| formula | space group | system | theory | result | measured |
|---|---|---|---|---|---|
| Pb2ZrHfO6 | P4mm | - | SevenNet-l3i5 (machine-learned potential) | lowest optical phonon at the zone centre (negative if imaginary) -48.93 cm⁻¹ | - |
| trigonal LaLuO3 (lanthanum lutetium oxide) | P3m1, #156 | (0001)-plane biaxial strain: -0.8% | DFT (PBE) | lowest optical phonon at the zone centre (negative if imaginary) 94.10 cm⁻¹ | - |
| hexagonal tungsten disilicide | P6222, #180 | biaxially strained by -3.6% in the (0001) plane, cell otherwise fixed | PET-OMat-S (machine-learned potential) | lowest optical phonon at the zone centre (negative if imaginary) 152.8 cm⁻¹ | - |
| hexagonal GaBNAs | P-6m2, #187 | - | PBE+D4 | lowest optical phonon at the zone centre (negative if imaginary) -133.5 cm⁻¹ | - |
| tetragonal MgGaAlSe4 | I-4, #82 | P = 4 GPa | r2SCAN meta-GGA | lowest optical phonon at the zone centre (negative if imaginary) 85.32 cm⁻¹; mean electronic relative permittivity 5.653; long-wavelength refractive index (mean over directions) 2.378; birefringence (extraordinary less ordinary index) 0.039 | - |
| orthorhombic HfZr2Nb2N5 | Immm, #71 | - | PET-OMat-S (machine-learned potential) | lowest optical phonon at the zone centre (negative if imaginary) -126.2 cm⁻¹ | - |
| tetragonal InPS4 | I-4, #82 | (100)-plane biaxial strain: +0.75% | r2SCAN meta-GGA | lowest optical phonon at the zone centre (negative if imaginary) 81.95 cm⁻¹; mean electronic relative permittivity 5.075; long-wavelength refractive index (mean over directions) 2.253 | unstrained InPS4 (I-4): refractive index = 2.3784 (at 577 nm, in the basal plane) |
| cubic ordered ZnTe0.25Se0.75 | P-43m, #215 | - | Stillinger-Weber (force field) | lowest optical phonon at the zone centre (negative if imaginary) 106.6 cm⁻¹ | - |
| MgTe3 | P-421m | - | PET-MAD-S 1.6 (machine-learned potential) | lowest optical phonon at the zone centre (negative if imaginary) 16.93 cm⁻¹ | - |
| trigonal PdTe2 (palladium ditelluride) | P-3m1, #164 | (0001)-plane biaxial strain: -3% | DFT (PBE) | lowest optical phonon at the zone centre (negative if imaginary) 82.58 cm⁻¹ | - |
| rhombohedral Zr3PtS8 | R-3m, #166 | - | DFT (PBE) | lowest optical phonon at the zone centre (negative if imaginary) -106.5 cm⁻¹ | - |
| hexagonal CaHCl (calcium hydride chloride) | P63/mmc, #194 | - | DFT (PBE) | lowest optical phonon at the zone centre (negative if imaginary) 104.7 cm⁻¹; mean electronic relative permittivity 3.718 | - |
| trigonal Pb2GeSe3 | P-3m1, #164 | - | DFT (PBE) | lowest optical phonon at the zone centre (negative if imaginary) -53.78 cm⁻¹ | - |
| monoclinic ordered Sn0.5Si0.5O2 | P2, #3 | - | SevenNet-0 (machine-learned potential) | lowest optical phonon at the zone centre (negative if imaginary) 39.33 cm⁻¹ | - |
| monoclinic Ag3Au3Sn2 | Pm, #6 | - | PET-OMat-S (machine-learned potential) | lowest optical phonon at the zone centre (negative if imaginary) 24.42 cm⁻¹ | - |
| TaNbC2 | P-6m2 | at 5 GPa | DFT (PBE) | lowest optical phonon at the zone centre (negative if imaginary) 210.0 cm⁻¹ | - |